GGA-PBEsol gives the (110) surface of rutile MgF2 in P42/mnm (6.5 Å film) an IP of 9.1 eV.

GGA-PBEsol gives Zr6C5N in P-3m1, #164 a lattice parameter a of 3.294 Å and a c-axis length of 16.10 Å.

r²SCAN predicts that the (001) surface of FeB in Cmcm (5.9 Å film) has a magnetization M of 0.9 μ_B/atom.

GGA-PBE gives the (11-20) surface of SnSiC2 in P63mc (8.4 Å film) an electron affinity χ of 4.6 eV.

GGA-PBE gives a (11-20)-oriented NiAs-type manganese antimonide surface in P63/mmc, #194 (film 8.2 angstroms in thickness) a surface energy σ of 0.9 J/m^2.

GGA-PBE predicts that Sn3Si5 in P-43m, #215 has an average volume per atom of 26 Å^3/atom.

PBE0@PBE gives a (10-10)-oriented Li4SrP2 surface in R-3m, #166 (film 6.1 angstroms in thickness) an electron affinity χ of 2.5 eV.

HSE predicts that the (010) surface of Nb2WVO8 in Cmm2 (10.2 Å film) (remark: not the ground state) has a highest spin moment of any atom of 1.854 μB.

PBE0@PBE gives a sheet of Ge4TeSe3 a calculated energy band gap of 2.1 eV.

GGA-PBE gives S incorporated on the P sublattice in Al2NP in R-3m, #166 (1 out of 7) an electronic DOS in a window of about ±0.4 eV centered on the Fermi energy of 0.197 states/eV per atom.

LDA gives S incorporated on the N sublattice (next to 3 Mo and 3 Nb) in NbMo3C2N2 in P3m1, #156 (+1.2% biaxial strain in the (0001) plane, 1/8 doping) (remark: doubtful: it includes the strain energy of another functional's geometry) a substitution energy E_sub of 1.5 eV.

PET-OMAD-S (machine-learned potential) predicts that PbSnSTe in R3m, #160 has a lowest Γ-point phonon frequency excluding acoustic modes (imaginary reported as negative) of 43.10 cm^-1.